DFT results

Within DFT-LDA, a sheet of ScCl3 (R-3) (1 layer) (remark: doubtful) is found to have a directional harmonic mean hole mass ⟨1/m_h*⟩⁻¹ of 0.815 mₑ.

MgZn3Ge4O12 (C2) was studied in DFT (PBE) (remark: doubtful), where its directional harmonic mean hole mass ⟨1/m_h*⟩⁻¹ equals 3.342 mₑ.

CdO6Ta2 (C2/m) was studied in optB88-vdW, where its directional harmonic mean hole mass ⟨1/m_h*⟩⁻¹ equals 1.186 mₑ.

Within TPSS, BInN2 (P3m1) is found to have a directional harmonic mean hole mass ⟨1/m_h*⟩⁻¹ of 0.296 mₑ.

Hf3ZrO8 (I-42m) was studied in r2SCAN meta-GGA (remark: doubtful), where its directional harmonic mean hole mass ⟨1/m_h*⟩⁻¹ equals 1.213 mₑ.

BGa3In2N6 (P-6) was studied in DFT-LDA, where its directional harmonic mean hole mass ⟨1/m_h*⟩⁻¹ equals 2.181 mₑ.

Within DFT (PBE), Mg4O5Zn (C2/m) is found to have a directional harmonic mean hole mass ⟨1/m_h*⟩⁻¹ of 1.160 mₑ.

Within DFT-LDA, S3SeSr4 (Pm-3m) is found to have a directional harmonic mean hole mass ⟨1/m_h*⟩⁻¹ of 0.436 mₑ, a Voigt–Reuss–Hill shear modulus of 35.40 GPa, an E_VRH of 87.72 GPa, a highest zone-center phonon frequency of the computed cell of 208.2 cm^-1, a ΔE_mix vs. Fm-3m SrSe and Fm-3m SrS of 11.15 meV atom⁻¹ and a polycrystalline Poisson's ratio ν (Hill average) of 0.239.

BiO6SbSr (P312) was studied in DFT (PBEsol), where its directional harmonic mean hole mass ⟨1/m_h*⟩⁻¹ equals 3.724 mₑ, its Voigt–Reuss–Hill shear modulus equals 41.37 GPa, its E_VRH equals 107.3 GPa, its highest zone-center phonon frequency of the computed cell equals 627.0 cm^-1, its ΔE_mix vs. P-31m SrBi2O6 and P-31m SrSb2O6 equals 3.374 meV atom⁻¹ and its polycrystalline Poisson's ratio ν (Hill average) equals 0.297.

Within DFT-LDA, CsKO3Pb (P2_1/m) (remark: doubtful) is found to have a directional harmonic mean hole mass ⟨1/m_h*⟩⁻¹ of 2.777 mₑ.

Within PBE+D3(BJ), CdGe2O7Sn (C2) is found to have a directional harmonic mean hole mass ⟨1/m_h*⟩⁻¹ of 2.569 mₑ.

Within DFT (PBEsol), Hf2N2S (P6_3/mmc) is found to have a directional harmonic mean hole mass ⟨1/m_h*⟩⁻¹ of 0.423 mₑ, a Voigt–Reuss–Hill shear modulus of 80.45 GPa, an E_VRH of 210.7 GPa, an elastic stiffness constant C11 of 304.2 GPa and an elastic stiffness constant C12 of 172.4 GPa.

Within DFT (PBEsol), AlGaIn2S6 (R3) is found to have a directional harmonic mean hole mass ⟨1/m_h*⟩⁻¹ of 0.632 mₑ and a ΔE_mix vs. R3 Ga3AlS6 and R3 In3AlS6 of 13.15 meV atom⁻¹.

Within PW91, CsRbB2C14 (Imm2) is found to have a directional harmonic mean hole mass ⟨1/m_h*⟩⁻¹ of 0.101 mₑ.

Within DFT (PBEsol), Zn3GaBN4 (Cc) is found to have a directional harmonic mean hole mass ⟨1/m_h*⟩⁻¹ of 0.944 mₑ.

Al4PSb2As (Cm) was studied in DFT (PBE) (remark: doubtful), where its directional harmonic mean hole mass ⟨1/m_h*⟩⁻¹ equals 0.214 mₑ.

MgCd2ZnS4 (P3m1) was studied in GLLB-SC, where its directional harmonic mean hole mass ⟨1/m_h*⟩⁻¹ equals 0.603 mₑ.

A two-dimensional crystal of Ga2SeTe (P6_3mc) (3L) was studied in SCAN, where its directional harmonic mean hole mass ⟨1/m_h*⟩⁻¹ equals 0.213 mₑ.

Within PBE+D3(BJ), a two-dimensional crystal of BiSbTe3 (R3m) (1 ML) is found to have a directional harmonic mean hole mass ⟨1/m_h*⟩⁻¹ of 0.365 mₑ.

Within DFT (PBE), CLiNO (Cm) (remark: doubtful) is found to have a directional harmonic mean hole mass ⟨1/m_h*⟩⁻¹ of 2.224 mₑ.

Within vdW-DF-cx, a two-dimensional crystal of Bi2Te3 (R-3m) (1 ML) is found to have a directional harmonic mean hole mass ⟨1/m_h*⟩⁻¹ of 0.472 mₑ.

Within PBE+D3(BJ), Hf2ZrS6 (C2/m) is found to have a directional harmonic mean hole mass ⟨1/m_h*⟩⁻¹ of 0.655 mₑ.

Within DFT (PBEsol), SnSiS3 (R3c) is found to have a directional harmonic mean hole mass ⟨1/m_h*⟩⁻¹ of 0.329 mₑ.

Zn4Zr2SiGeN8 (P1) was studied in DFT-LDA (remark: doubtful), where its directional harmonic mean hole mass ⟨1/m_h*⟩⁻¹ equals 2.829 mₑ.

A two-dimensional crystal of S2W (P6_3/mmc) (3L) was studied in MS2, where its directional harmonic mean hole mass ⟨1/m_h*⟩⁻¹ equals 0.687 mₑ.

MgO6TaV (Amm2) was studied in PBE+U (remark: doubtful), where its directional harmonic mean hole mass ⟨1/m_h*⟩⁻¹ equals 3.334 mₑ.

Within DFT-LDA, a two-dimensional crystal of Ge6PbS3Se5Sn is found to have a directional harmonic mean hole mass ⟨1/m_h*⟩⁻¹ of 0.277 mₑ and a ΔE_mix vs. isostructural 2D Sn2Ge6S3Se5 and 2D Pb2Ge6S3Se5 of -0.125 meV atom⁻¹.

A two-dimensional crystal of Bi2Sb2SeTe5 (Pm) (1 ML) was studied in vdW-DF-cx, where its directional harmonic mean hole mass ⟨1/m_h*⟩⁻¹ equals 0.249 mₑ.

Within DFT (PBE), Al12AsP9Sb2 (Cm) is found to have a directional harmonic mean hole mass ⟨1/m_h*⟩⁻¹ of 0.303 mₑ and a ΔE_mix vs. R3m Al4P3As and R3m Al4P3Sb of -0.806 meV atom⁻¹.

A sheet of CdH2O2 (P-3m1) (3 layers) was studied in r2SCAN meta-GGA (remark: doubtful), where its directional harmonic mean hole mass ⟨1/m_h*⟩⁻¹ equals 1.084 mₑ.

Within PBE+D3(BJ), Ga9In3S9SeTe2 (P31m) is found to have a directional harmonic mean hole mass ⟨1/m_h*⟩⁻¹ of 0.307 mₑ and a ΔE_mix vs. P3m1 InGa3SeS3 and P3m1 InGa3TeS3 of -2.990 meV atom⁻¹.

Within DFT (PBE), Pb5S4Se (R-3m) (remark: doubtful: the gap is so narrow that the bands may be inverted) is found to have a directional harmonic mean hole mass ⟨1/m_h*⟩⁻¹ of 0.108 mₑ.